Calculated properties

We ran vdW-DF2 on the (010) surface of MgHf5N6 (C2/m) (4.7 Å film) and found that its work function is 3.57 eV.